Computed values

According to HSE06 at r2SCAN's lattice, fluorine incorporated on the oxygen sublattice adjacent to a hydrogen interstitial in alpha-SnO [P4/nmm, tetragonal] (charge +2, C1 symmetry, local vibrational mode: the 2nd highest of 3, a bend or wag of H across its bond to O) has a vibrational wavenumber in the harmonic approximation using a cell with 72 sites and a single k point of 1019 cm⁻¹.
At the r2SCAN + T-matrix level, a nitrogen interstitial in cubic BAs [F-43m, cubic] (charge +1) (remark: not checked against measurements; rough, as an atom is too loosely held to be harmonic) shows a lowest phonon resonance frequency (sharp or broad resonance) in the scattering phase shifts of 2.9 THz.
At the rev-vdW-DF2 level, the band of the umbrella of BH3 bonded to Si (one mode per cell) at the reacting site after the step B2H6(g) → BH3* + BH3(g) (at two neighbouring top atoms (bare Si and bare Si)) on Si(111) with adsorbed H covering the rest of the surface (1.2 nm² cell) (remark: the product may have lower forms) shows an ω_harm of 912 cm⁻¹.
According to r2SCAN+rVV10, NaCl-type AlN with 2.08% Li and 4.17% Si substitution on the cation sublattice (stress-free, one quasi-random Al45Si2LiN48 cell) has a mean Bader charge on Al atoms of 2.54 e, a mean Bader charge on Li atoms of 0.88 e, a mean Bader charge on Si atoms of 3.16 e and a mean Bader charge on N atoms of -2.54 e.
According to RPBE//rev-vdW-DF2, the dissociation step *Ir(C2H5)(CO)3 → *Ir(CO)3 + *C2H5 on the (111) facet of Ir (remark: a ligand is bound by another atom than usual) has an ETS − EIS, with the adsorbed reactant as initial state of 1.35 eV.
According to rev-vdW-DF2, HCN adsorbed on Al-terminated NiAl(100) has a ΔZPE_ads of 0.06 eV, an adsorbate net charge from Bader charge analysis of -2.64 e, a Δφ on adsorption at 1.0 nm² per adsorbate of 0.05 eV and a maximum harmonic vibrational wavenumber of the adsorbate of 2963 cm⁻¹.
According to rev-vdW-DF2, the reaction Rh(C2H4)2(acac)* → Rh(C2H4)2* + acac* on Rh(111) precovered with 6.4 CH3 per nm² (1.57 nm² cell, acac: acetylacetonate) (remark: this method missed its lab check on clean surfaces' barriers; the barrier may be too high, as the path starts above the reactants' lowest state; the saddle is mainly another motion than the bond's breaking) has an ETS − EIS, with the adsorbed reactant as initial state of 1.67 eV and a transition-state level on the energy profile, with the gas-phase reactant as zero of 0.76 eV.
According to optB86b-vdW, a 6-layer stack of BN in Ab Ca Ab Ca Ab Bc stacking (sites lettered from the bottom, anions in capitals) (remark: not checked against measurements) has a change in average atomic-site electrostatic potential from layer 1 to layer 2 (numbered from the bottom up) of -112.4 mV, a change in average atomic-site electrostatic potential from layer 2 to layer 3 (numbered from the bottom up) of 135.5 mV, a change in average atomic-site electrostatic potential from layer 3 to layer 4 (numbered from the bottom up) of -134.7 mV, a change in average atomic-site electrostatic potential from layer 4 to layer 5 (numbered from the bottom up) of 139.4 mV and a change in average atomic-site electrostatic potential from layer 5 to layer 6 (numbered from the bottom up) of 117.9 mV.